DFT results

With HSE06+D3, we obtain for Bi$_{4}$Sb$_{2}$S$_{3}$ (P$\bar{3}$m1, #164) (+0.75% (0001) biaxial strain) a computed band gap E$_{g}$ of 0.74 eV.
With SCAN0, we obtain for MgCd2Zn5S8 (P3m1) (on the lattice of MgCd2Zn5Se8) a computed lowest direct band-gap energy E$_{dir}$ of 3.263 eV.
With PBEsol, we obtain for Ag$_{2}$CoSn (P6$_{3}$/mmc, #194) a lowest zone-centre optic mode frequency (negative when imaginary) of -41.61 cm-1.
Calculations on Sr3CaCl4Br4 (Cm) with PBEsol yield a compression modulus of 23 GPa.